Computed values

α-Al2O3 in R-3c, #167, fluorine at the oxygen position, net spin moment: 0 μB for charge +1, 1 μB for charge 0 by r2SCAN (remark: one charge is never the lowest (negative U); one charge would lose its carrier to a band; such values missed their lab check) => E_rel (q = +1, from the q = 0 geometry) 2.56 eV, dimensionless Huang–Rhys coupling constant S for the defect relaxing in charge state +1 from its charge 0 geometry 43, effective harmonic phonon energy of the q = +1 potential energy curve in the +1/0 configuration coordinate diagram 55 meV, effective harmonic phonon energy of the q = 0 potential energy curve in the +1/0 configuration coordinate diagram 46 meV, emission FWHM at 0 K for hole capture in charge state 0 0.93 eV
Ge(111):H (one H atop each top-layer Ge atom) at an added H coverage of 1.6 per nm², reaction 1/2 H2(g) → H(surface), 1.25 nm² slab cell by HSE06//r2SCAN+rVV10 (remark: r2SCAN+rVV10 missed its lab check on metals; a rebuilt layer, which a real surface needn't reach) => mean ΔE_rxn from zero up to this coverage 0.40 eV
the second transition state in the aqueous oxidation of the Si-Si bond of SiH2(SiH3)-SiH3 (a cluster model of silicon) by HO2⁻, 1 further explicit water, etchant at 1 mol/L, multistep oxidation; at this point: Si-O forms, Si-Si breaks and O-O breaks by B3LYP-D4/C-PCM => Si–Si_LG distance (LG: leaving group) 2.517 Å, absolute value of the imaginary frequency 422 1/cm, Si-O distance (forming bond) 2.583 Å, ∠(incoming group···central atom–leaving group) 40 degrees
amorphous indium-gallium oxide (1:1 In:Ga), O atom (bonded to 2 In and 1 Ga; 2.29 Å from the defect) at an O vacancy holding two H (charge 0; as two H on metals; the missing O was bonded to 3 In and 1 Ga; nearest metals In at 1.9 Å, In at 2.1 Å, Ga at 2.4 Å, In at 2.5 Å and In at 3.9 Å) by r2SCAN (remark: not checked against measurements; a learned potential made the glass; with the core hole its sign may differ) => O 1s binding energy shift without final-state effects, relative to the O average in the defect-free film 0.12 eV, initial-state chemical shift of the O 1s XPS binding energy from the same atom's defect-free value 0.25 eV